MoF⁻ formation by electron attachment to gas-phase MoFCl with loss of a neutral chlorine atom / ωB97M-V//ωB97X-D3(BJ) (remark: not checked against measurements; a ground state's spin is unsure) / minimum energy thermochemically required for the reaction at 0 K 3.22 eV
gas-phase dissociation PdCl2(PMe3)⁺ → PdCl2 + PMe3⁺ / ωB97M-V//ωB97X-D3(BJ) (remark: not checked against measurements) / dissociation energy at 0 K 2.17 eV
wurtzite GaN [P63mc], S on N's site, charge +1, no free-carrier scattering, averaged over directions / PBEsol (partly with r2SCAN force constants) + T-matrix and Boltzmann transport (remark: the same calculation in r2SCAN missed its lab check on dopants that give free carriers; the defect's scattering is probably a little low) / defect density threshold for 10% suppression of κ_ph at room temperature 1.6e+19 cm⁻³ / defect density threshold for 50% suppression of κ_ph at room temperature 2.8e+20 cm⁻³
HfO2:Al (Pca2₁, 12.5% cation-site substitution, 3.12% of O sites vacant for charge balance), (111) film at -2% biaxial strain, one quasi-random Hf28Al4O62 cell, single domain, axis 1 the long one and 3 along the polarization as counted from fluorite / DFT (r2SCAN) (remark: not checked against measurements; a more distorted form of the stress-free polar phase is lower) / e33 -2.05 C/m2 / e31 -1.37 C/m2 / e32 -1.33 C/m2 / e15 0.07 C/m2 / e24 0.87 C/m2
butanal adsorbed on Si(100)-(2×1), with one H on each dimer atom, coverage 0.85 per nm², reacted: C4H9O (with H from the surface, on Si) / rev-vdW-DF2//r2SCAN+rVV10 (remark: not checked against measurements; other products may be lower) / reactive adsorption energy from the gas (negative if exothermic) -1.77 eV
the Si vacancy on Ni/Si-terminated δ-Ni2Si(101), ideal cut, lowest-energy termination / RPBE (remark: not checked against measurements) / effective formation energy for the stoichiometric composition of the bulk at 300 °C, relative to that bulk 0.71 eV
gaseous MoOCl, name: chlorooxomolybdenum / PBE0-D3(BJ)//ωB97X-D3(BJ) (remark: the doublet is spin-contaminated, so the true gap may differ much) / electronic energy of the doublet relative to the quartet 0.51 eV
bare W(110), full inhibitor layer of trichloro(propyl)silane (bound by Si(nPr)Cl3 → SiC3H7* + 3 Cl*), 1.48 nm² cell, 1.3 molecules per nm² / r2SCAN+rVV10 / mean surface-adsorbate Si-W bond length 2.63 Å / average Bader charge on each molecule's largest adsorbed fragment -0.21 e / Δμ per cell vs. the uninhibited surface (positive for positive end outward) 0.72 e Å
CH3C(O)CHCCH2* → CH3CO* + CH2CCH* on Si-terminated IrSi(011) (lattice parameters b < a < c) / harmonic transition-state theory on optB88-vdW//rev-vdW-DF2 (remark: the same calculation in rev-vdW-DF2 missed its lab check on barriers) / log10 of the forward rate constant in s⁻¹ at 200 °C 2.0 / log10 of the forward rate constant in s⁻¹ at 300 °C 3.8 / log10 of the forward rate constant in s⁻¹ at 400 °C 5.0 / lg(k_rev/s⁻¹) at 300 °C, site-normalised, unit coverages 8.3 / log10 of the reaction probability per incident gas molecule at 300 °C 0.0
the gas-phase insertion AlF3 + SiH2 → Al(SiH2F)F2 / PBE0-D3(BJ)//ωB97X-D3(BJ) (remark: the same calculation in ωB97M-V missed its lab check on activation energies) / enthalpy change at 298 K from the separated reactants to the singlet activated complex of step 2 of 2 -151.0 kJ mol⁻¹
bare TiN (100) substrate, O atom (bonded to C; one of 2 alike) of intact adsorbed CoCp(CO)2, coverage 0.86 per nm² / r2SCAN on r2SCAN+rVV10 geometries (remark: partly dissociated, with a bond stretched by over 18%) / ground-state QTAIM charge of O -1.19 e / Bader charge of O with the core hole (hole charge included) -0.76 e / Bader electron gain ΔN of the adsorbate in response to core ionization (overestimates the transferred charge) 0.79 / difference between the highest and lowest initial-state O 1s shifts of like atoms 0.14 eV
4H-silicon carbide, fluorine–vacancy defect pair (FC–VSi), 4H polytype, charge +2, spin 3/2, on the hexagonal site of Si and the quasi-cubic site of C, about Cs symmetry, nucleus: Si with 4 C at 1.85 to 1.90 Å, 1.85 Å from the atom with the most spin, mean of 2 alike, the lower in isotropic coupling's size of 2 such / PBEsol on HSE06 geometries (remark: a state with opposed spins is lower; not HSE06's ground state) / site spin magnetisation (Voronoi-cell integration) 0.015 electrons
interstitial H in amorphous Ga2O3, 180-atom sample no. 1 / hybrid DFT (HSE06) (remark: a learned potential made the glass; not checked against measurements; the RPA puts such levels lower in energy) / position of the (+1/-1) defect level below the bottom of the conduction band (energetically most favourable site for each charge, hydride centres only at -1) -0.26 eV / E_C − ε(+1/-1) with each charge state at its lowest-energy site -0.12 eV
(CH3)2NNH2 adsorbed on Mo(110) precovered with 1.8 CH2CHCHCH2 per nm², 1.12 nm² cell / rev-vdW-DF2 (remark: this method missed its lab check on clean surfaces) / E_ads (negative if bound) -1.37 eV / ΔΔE_ads vs. clean surface (positive = weaker binding) 0.41 eV
a-InGaZnO (In:Ga:Zn = 5:1:3), Ga atom (bonded to 4 O at 1.80 to 1.90 Å), defect-free, quenched sample 1 / HSE06 on r2SCAN geometries (remark: such values missed their lab check; a learned potential made the glass; the sign means little, as η is near 1) / ⁷¹Ga quadrupolar coupling constant C_Q -19.1 MHz
aqueous SiH3-OSiH3, before any attack on the bond shown by the dash / B3LYP-D4/C-PCM / Si–O(leaving group) distance 1.645 Å
F interstitial in amorphous InGaZnO4, at a site where it rests at charge -1 as a fluoride ion, with F bonded to Zn at 2.11 Å, In at 2.25 Å, In at 2.26 Å, Fermi level at the conduction band minimum, against ½F2 / HSE06 (relaxed in HSE06) (remark: a learned potential made the glass; not checked against measurements; one site in one model) / E_form, charge state -1 -2.94 eV
wurtzite Al0.75Sc0.25N doped with Zn on 6.25% of cation sites and charge-compensated by vacancies on 2.08% of the N sites, stress-free, one quasi-random Al33Sc12Zn3N47 cell / r2SCAN+rVV10 / longitudinal wave velocity along the c axis at constant electric displacement 8.97 km/s
pentatitanium trisilicide [P63/mcm, No. 193], Sn_i diffusion / DFT (r2SCAN) (remark: a structure wasn't relaxed in its final electronic state) / transition-state tin magnetic moment 0.0 Bohr magnetons / relaxation volume ΔV_rel at the transition state 26.7 Å3 / closest Sn-Ti contact in the saddle-point configuration 2.43 Å / closest Sn-Si contact in the saddle-point configuration 2.94 Å
interstitial C at the coincidence interface of B20 CoSi(001) with two sheets of graphene, most stable site, one solute atom per 0.77 nm², matched at 4:15 surface cells, rotated by 15°, graphene strained by 0.8% and -3% / r2SCAN+rVV10 (remark: an idealized interface, with no sites tried inside the graphene; may not be fully relaxed; the host has moments that may be an artifact; the interface was relaxed in a higher electronic state) / smallest C-Si spacing around the C solute 1.76 Å / smallest C-Co spacing around the C solute 1.95 Å / Bader charge on the C solute atom -2.14 e / Hirshfeld spin moment of the C solute 0.02 Bohr magnetons / C solute Voronoi volume 10.7 Å3
Cl on As's site in free-standing monolayer arsenene (buckled honeycomb) / rev-vdW-DF2 (remark: the same atoms are lower as another defect; such values missed their lab check) / trap level E_t − E_v (0/−1) 1.48 eV / trap depth E_c − E_t (0/−1) 0.09 eV / (0/-1) charge transition level relative to the vacuum level -4.01 eV
Si-doped wurtzite AlN with Si on 6.25% of cation sites and charge-compensating vacancies on 2.08% of cation sites, (0001) film at +1% biaxial strain, one quasi-random Al44Si3N48 cell, single domain / DFT-PBEsol (remark: not checked against measurements) / elastic stiffness C11 350 GPa / elastic stiffness C12 118 GPa / elastic stiffness C13 102 GPa / elastic stiffness C33 315 GPa / elastic stiffness C44 111 GPa
molecular O2 interstitial defect in amorphous InZnO (In/Zn = 1/1), at a site beside a void where it rests at charge 0 as a triplet O2 molecule, with O bonded to no metal, and O bonded to no metal / HSE06 (relaxed in HSE06) (remark: a learned potential made the glass; not checked against measurements, and a related check on crystals missed; one site in one model) / trap depth E_c − E_t (0/−2) 0.11 eV / trap depth E_c − E_t (0/−1) -0.03 eV / trap depth E_c − E_t (−1/−2) 0.24 eV
Mo(CO)6 on the clean Ta-terminated (0001) surface of θ-TaN, coverage 1.12 per nm², intact / r2SCAN+rVV10 (remark: this method missed its lab check; the program warned about an electronic state; partly dissociated, with a bond stretched by over 18%; the surface is metastable, as it has a lower form; at best metastable, as a reacted form is lower in r2SCAN+rVV10) / adsorption energy E_ads (negative = exothermic) -8.37 eV
insertion GeH4(g) + GeH2(g) → GeH3GeH3(g) / ωB97X-D3(BJ) / transition-state entropy at 298 K and 1 bar (relative to the separated reactants, singlet path) -138.8 J/(mol K) / zero-point contribution to the transition-state enthalpy (relative to the separated reactants, singlet path) 8.3 kJ/mol
α-quartz silicon dioxide [P3221, No. 154], phosphorus-on-silicon substitution (PSi), charge 0, spin 1/2, about C2 symmetry, nucleus: Si with 4 O at 1.60 to 1.63 Å, 3.06 Å from the atom with the most spin, mean of 2 alike / hybrid DFT (HSE06) (remark: this charge is never the stable one; the isotropic part lacks core polarization) / A_iso(²⁹Si) 0.50 MHz / b(²⁹Si) (A∥ = a + 2b) 0.26 MHz
ordered InAs0.25P0.75 [P-43m, No. 215], tungsten in an interstitial position (W_i), an ordered alloy / r2SCAN+rVV10 with HSE06 band edges (remark: a lower state may be missing; spin-orbit coupling matters here, and is left out; less sure for a partly filled d or f shell) / trap level E_t − E_v (+2/+1) 0.75 eV / trap depth E_c − E_t (+2/+1) 0.40 eV / trap level E_t − E_v (+1/0) 1.03 eV / trap depth E_c − E_t (+1/0) 0.11 eV
non-polar orthorhombic HfO2 (space group Pbcn) doped with 6.25 cat.% In and charge-balanced by oxygen vacancies on 1.56% of oxygen sites, stress-free, one quasi-random Hf30In2O63 cell / HSE06 on r2SCAN+rVV10 geometries (remark: not checked against measurements) / energy of the highest filled state with respect to the polar Pca2_1 phase's, with the anions as the alignment reference -0.35 eV / E_CBM − E_CBM(polar Pca21 phase), aligned at the anions -0.62 eV
isolated neutral Na–As atom pair, lowest electronic state found, head-on collision, by centre-of-mass energy / scalar-relativistic Hartree-Fock (remark: not checked against measurements) / r_min(E = 1000 eV) 0.4491 Å / r_min(E = 3000 eV) 0.296 Å
CuAu-ordered GaAlAs2 [P-4m2], Bi on Ga's site, an ordered alloy, with the pure elements as reservoirs / r2SCAN with HSE06 band edges (remark: not checked against measurements) / defect formation energy at mid-gap 2.39 eV / favored charge state for the Fermi level at the gap center 0.00 e
copper(II) oxide [P42/mmc, No. 131] / rev-vdW-DF2 (remark: not checked against measurements; open d shells are described poorly without a U) / ΔH_f(298 K) from Cu(s) and O2(g, 1 bar), harmonic approximation -0.678 eV/atom
unsaturated bond on a Si atom bonded to three N atoms, close to the interface of Si3N4 on GaN(1-100), 5.0 Å into the amorphous Si3N4 from interface 2, total charge 0, reaction: Si• + H2 → Si-H + H / DFT (r2SCAN) (remark: one path at one site in one model; the released atom ends up bonded, not free; an end point may not be fully relaxed; the bonds that change differ from those named; not checked against measurements) / energy change from the isolated neutral dangling bond and gaseous H2 to the initial state 0.63 eV / reaction energy from isolated reactants to isolated products 0.90 eV